compound; space group; theory; result; experimental value
CaNiSnO9P2; Pnma; r²SCAN+U; "hole effective mass along the b axis 3.3 m_0; hole eff. mass (a direction) 17 m_0"; -
In3Pd12Hf; P4/mmm; r²SCAN; "reflectivity (450 nm) 56 %; reflectivity (550 nm) 66 %; reflectivity (633 nm) 64 %; reflectivity (650 nm) 63 %"; -
Al3PdZr2; P63/mmc; r²SCAN; "spontaneous magnetization 0.18 T; spin polarisation at the Fermi level -35 %"; -
MnW4V5; P4/mmm; r²SCAN; average on-site plus induced spin moment μs per Mn 2.39 Bohr magnetons; -
C9H5ClN2O2; P-1; r²SCAN+rVV10 shifted to the HSE06 gap; "static refractive index n(0) 1.90; electronic contribution to the dielectric constant 3.60; 589 nm refractive index 1.99; zero-frequency electronic birefringence Δn(0) 0.632; birefringence at 589 nm 0.784; Abbe number 11"; -
Sr3As2O; Pbam; r²SCAN+SOC; "energy separation of the spin-split valence bands 0.00 meV; valence-band spin-splitting coefficient α 0.00 eV Å; spin splitting ΔCB 0.00 meV; conduction-band spin-splitting constant α 0.00 eV Å"; -
MgLa5S8; I-4; r²SCAN; "reflectivity (450 nm) 25 %; reflectivity (550 nm) 21 %; reflectivity (633 nm) 20 %; reflectivity (650 nm) 20 %"; -
AmBi2O4At; P4/mmm; HSE; calculated energy band gap 1.19 eV; -
MgCoO3; P-1; r²SCAN+U; "electron density-of-states effective mass 12 m_0; 300 K effective density of conduction-band states NC 1e+21 per cm³; splitting between the lowest CB and the next like-spin CB 0.30 eV; effective mass of a hole (m*h) 3.2 m_0; density-of-states mass md* for holes 5.1 m_0; effective density of states in the valence band at room temperature 2.9e+20 per cm³"; -
Mo2W5V4; C2/m; r²SCAN; "CIELAB lightness 80; CIELAB red-green coordinate a* 1; yellowness (b*) 1; chroma C* 1"; -
CrOHF; P212121; r²SCAN+U; "electron effective mass along [010] 5.5 m_0; electron mass parallel to the a-axis 12 m_0; electron effective mass me* along the c direction 13 m_0"; -
Na2Ca3Al2F14; I213; r²SCAN; "bandgap pressure coefficient αP 88.9 meV/GPa; calculated V(dE_g/dV) -5.55 eV; calculated hydrostatic deformation potential of the lowest direct gap (dE/d ln V) -5.39 eV; incompressibility K 62.5 GPa"; -
RbYSe2O8; P-3; r²SCAN; E_form -1.69 eV atom⁻¹; -
NaNbF5; C2/c; HSE; largest unsigned sphere-projected magnetic moment among niobium sites 0.46 Bohr magnetons; -
Sn2CaS4; Pnma; r²SCAN+rVV10; "shear modulus μ 15.9 GPa; Young's modulus 42.3 GPa; lateral contraction ratio ν 0.33; density ρ 3.56 g cm⁻³; incompressibility K 41.7 GPa; universal anisotropic index 0.28"; -
Au2PdSr5; I4/mcm; r²SCAN; "mean Sr Bader volume 24.3 Å^3; mean Pd Bader volume 56.2 Å^3; mean Au Bader volume 40.7 Å^3"; -
SnInAuSe3; Cmcm; r²SCAN+rVV10; electron effective mass 0.38 m_0; -
ZnTe5; Cmmm; r²SCAN+rVV10; "CIELAB lightness 90; CIELAB red-green coordinate a* 1; yellowness (b*) 7; chroma C* 7"; -
Ag2S; Ama2; r²SCAN shifted to the HSE06 gap; "index of refraction for a-polarized light (589 nm) 2.76; refractive index n along [010] at λ = 589 nm 2.92; refractive index along the c axis at 589 nm 2.95"; Ag2S (P21/c): refractive index = 3.55 (at 589 nm)
BaIn2O4; P21/c; r²SCAN; "C44 54.1 GPa; C55 30.3 GPa; C66 35.0 GPa; C15 -0.1 GPa; C25 9.8 GPa; C35 8.9 GPa"; -
IrRb2Br2Cl4; I4/mmm; r²SCAN+rVV10; D(EF) 0.57 per eV per atom; -
VCoRbCl6; C2; r²SCAN+U+rVV10 shifted to the HSE06 gap; "refractive index at 21° from [001] at a wavelength of 589 nm 1.74; refractive index n at 22° from [100] (λ = 589 nm) 1.77; refractive index n along [010] at λ = 589 nm 1.78"; -
VPtSe4; Cm; r²SCAN+rVV10; "mean Bader charge on platinum atoms 0.07 e; mean Bader charge on vanadium atoms 1.42 e; mean Bader charge on selenium atoms -0.37 e"; -
Zn5CuRh6; Immm; r²SCAN; "spectral width of the hyperbolic regime 0.00 eV; average imaginary part of the interband relative permittivity (800–2500 nm) 27"; -